DFT results

When NiSbO(PO4)2 [Pnma] is calculated with r2SCAN+U, the hole effective mass along the b axis is 4.3 m_0, the a-axis hole effective mass is 12 m_0 and the hole mass parallel to the c-axis is 40 m_0.
We ran r²SCAN on Ag2 Gd1 O4 [C2/c, No. 15] and found that its hole eff. mass (18° from c) is 5.3 m_0, its effective mass of holes at 18° to the bc-plane normal is 15 m_0 and its hole effective mass along the b axis is 49 m_0.